Simulation summary

When Fr2PbI2Cl2 in #139 is calculated with r²SCAN+rVV10, the DOS effective mass m_d* of the conduction band is 0.80 m0, the effective density of states in the conduction band at room temperature is 1.8e+19 per cm³, the energy of the next conduction band above the lowest one is 0.00 eV, the effective mass of holes is 0.64 m0, the hole density-of-states effective mass is 1.4 m0 and the VB effective density of states at room temperature is 4.1e+19 per cm³. When Sc2Se3 in Immm is calculated with r²SCAN, the DOS effective mass m_d* of the conduction band is 0.61 m0, the effective density of states in the conduction band at room temperature is 1.2e+19 per cm³, the energy of the next conduction band above the lowest one is 0.85 eV, the effective mass of holes is 0.35 m0, the hole density-of-states effective mass is 0.39 m0 and the VB effective density of states at room temperature is 6.2e+18 per cm³.